Simulation summary

[r²SCAN] LaPdIn (space group P-62m): states at the Fermi level per eV per atom of its element (La 5d) = 1.09, states at the Fermi level per eV per atom of its element (La 4f) = 0.16, states at the Fermi level per eV per atom of its element (Pd 4d) = 0.23, states at the Fermi level per eV per atom of its element (In 5s) = 0.048, states at the Fermi level per eV per atom of its element (In 5p) = 1.02